K2S (Fm-3m); DFT (LDA); νH 0.305; isotropic aggregate VP 4.384 km s⁻¹; speed of sound (shear waves, polycrystal) 2.324 km s⁻¹; Debye temperature ΘD from the average sound velocity 245.8 K